1. ordered Hf0.5Zr0.5O2 [Pc, #7], Zr vacancy defect (Vac_Zr), polar orthorhombic phase, Hf and Zr in alternate (001) planes, charge -3, spin 1/2, about C1 symmetry, nucleus: Zr with 7 O at 2.03 to 2.28 Å, 3.2 Å from the atom with the most spin: r2SCAN on HSE06 geometries (remark: this charge is never the stable one) quadrupole coupling eQVzz/h of ⁹¹Zr -19.7 MHz, net spin on the atom (in its Voronoi cell) -0.003 electrons
2. monoclinic ZrO2 [P21/c], interstitial H, charge 0, spin 1/2, about C1 symmetry, nucleus: Zr with 7 O at 2.05 to 2.30 Å, 5.71 Å from the atom with the most spin: HSE06 hybrid DFT (remark: not checked against measurements; this charge is never the stable one) quadrupole coupling eQVzz/h of ⁹¹Zr -25.2 MHz, field-gradient asymmetry η 0.18